Ge monovacancy in the vicinity of the Si<sub>0.75</sub>Ge<sub>0.25</sub>(110)/SiO<sub>2</sub> interface with Si<sub>0.75</sub>Ge<sub>0.25</sub> epitaxially strained to Si, in the Si<sub>0.75</sub>Ge<sub>0.25</sub>, 4.8 Å away from interface 1, site bonded to 1 germanium and 3 silicon atoms by HISS (remark: one site in one model; a nearby site is lower; a lower state of another sort isn't counted; the carrier is trapped on other atoms nearby; the same calculation in HSE06 missed its lab check) → transition level above valence band of Si0.75Ge0.25 (0/-1) 0.67 eV
a Si vacancy near the interface of pseudomorphic Si0.75Ge0.25 on Si(001), 3.4 Å into the Si0.75Ge0.25 from interface 1 by r2SCAN (remark: one site in one model; a metastable level in HSE06; a nearby site is lower; a lower state of another sort isn't counted; the same calculation in HSE06 missed its lab check) → transition level above valence band of Si0.75Ge0.25 (0/-1) 0.41 eV